First-principles data

## B4 Pu1 Ru1 (Pbam)
r2SCAN results
Pu 6d projected DOS at the Fermi level (states/eV per Pu atom): 0.16
Pu 5f projected DOS at the Fermi level (states/eV per Pu atom): 1.32
Ru 4d projected DOS at the Fermi level (states/eV per Ru atom): 0.32
B 2p projected DOS at the Fermi level (states/eV per B atom): 0.067

## B1 Be1 Nb2 (Amm2)
r2SCAN results
Nb 4d projected DOS at the Fermi level (states/eV per Nb atom): 0.68
B 2p projected DOS at the Fermi level (states/eV per B atom): 0.084

## ErSi2 (I41/amd)
r2SCAN results
Er 5d projected DOS at the Fermi level (states/eV per Er atom): 0.39
Si 3p projected DOS at the Fermi level (states/eV per Si atom): 0.20

## Mg3Pd2Al7 (R-3m)
r2SCAN results
Pd 4d projected DOS at the Fermi level (states/eV per Pd atom): 0.16
Al 3p projected DOS at the Fermi level (states/eV per Al atom): 0.36

## Ag4 Ca2 In1 Zn3 (P-4m2)
r2SCAN results
Ca 3d projected DOS at the Fermi level (states/eV per Ca atom): 0.59
Ag 4d projected DOS at the Fermi level (states/eV per Ag atom): 0.042
Zn 3d projected DOS at the Fermi level (states/eV per Zn atom): 0.006
In 5s projected DOS at the Fermi level (states/eV per In atom): 0.069
In 5p projected DOS at the Fermi level (states/eV per In atom): 0.67

## NpPN (Cmcm)
r2SCAN results
Np 6d projected DOS at the Fermi level (states/eV per Np atom): 0.086
Np 5f projected DOS at the Fermi level (states/eV per Np atom): 1.11
P 3p projected DOS at the Fermi level (states/eV per P atom): 0.16
N 2p projected DOS at the Fermi level (states/eV per N atom): 0.14

## B19 ZrPd
r2SCAN results
Zr 4d projected DOS at the Fermi level (states/eV per Zr atom): 1.26
Pd 4d projected DOS at the Fermi level (states/eV per Pd atom): 0.27

## Pd1 Si2 Sr2 (C2/m)
r2SCAN results
Sr 4d projected DOS at the Fermi level (states/eV per Sr atom): 0.40
Pd 4d projected DOS at the Fermi level (states/eV per Pd atom): 0.26
Si 3p projected DOS at the Fermi level (states/eV per Si atom): 0.68